DFT results

GGA-PBEsol predicts that NbP2 (niobium diphosphide) [C2/m] has an average P-site bond length (first coordination sphere) of 2.637 Å.